Simulation summary

r2SCAN gives WNi (P4/mmm, no. 123) (-2.4% (001) biaxial strain) (remark: doubtful: the average over energy may be far from the value at the Fermi level itself, and can even change the other way) a density of states within about 0.2 eV of the Fermi level of 1.004 states/eV per atom.
LDA+U gives MoVP$_2$F$_2$ (P$\bar{6}$m2, no. 187) a density of states within about 0.2 eV of the Fermi level of 0.978 states/eV per atom, a spin polarisation near the Fermi level of 5.16 % and a largest spin moment on one atom of 0.107 μB.
r2SCAN predicts that CoNiSi$_2$ (P4/mmm, no. 123) has a density of states within about 0.2 eV of the Fermi level of 0.516 states/eV per atom and a mean Fermi velocity of 4.197 10⁵ m/s.
PBE gives Co3InN (Pm-3m) (+1% uniaxial strain along [111]) a density of states within about 0.2 eV of the Fermi level of 0.581 states/eV per atom, a spin polarisation near the Fermi level of -40.45 %, a largest spin moment on one atom of 0.969 μB, an energy relative to the unstrained cell of 0.732 meV/atom and a uniaxial stress, positive in tension of 2.323 GPa.
PBE predicts that CoNi$_3$Ge$_4$ (Pm, no. 6) (under uniaxial strain of -3% in the [001] direction) has a density of states within about 0.2 eV of the Fermi level of 0.345 states/eV per atom.
LAK predicts that Hf$_3$ScN$_4$ (Pm$\bar{3}$m, no. 221) has a density of states within about 0.2 eV of the Fermi level of 0.245 states/eV per atom.
PBE+D3(BJ) gives CdI2-type PtSe$_2$ a density of states within about 0.2 eV of the Fermi level of 0.246 states/eV per atom and a mean Fermi velocity of 4.806 10⁵ m/s.
LDA gives hexagonal WC (P$\bar{6}$m2, no. 187) a density of states within about 0.2 eV of the Fermi level of 0.149 states/eV per atom.
PBE predicts that SbNbBi$_2$Br$_2$ (P$\bar{6}$m2, no. 187) has a density of states within about 0.2 eV of the Fermi level of 0.500 states/eV per atom.
RPBE gives a nanosheet of Nb$_2$SnMoS$_8$ a density of states within about 0.2 eV of the Fermi level of 0.389 states/eV per atom.
LDA gives BiSb (Fm$\bar{3}$m, no. 225) (remark: doubtful) a density of states within about 0.2 eV of the Fermi level of 0.208 states/eV per atom and a mean Fermi velocity of 7.227 10⁵ m/s.
r2SCAN predicts that Ta$_3$Mo (P2/m, no. 10) has a density of states within about 0.2 eV of the Fermi level of 0.998 states/eV per atom.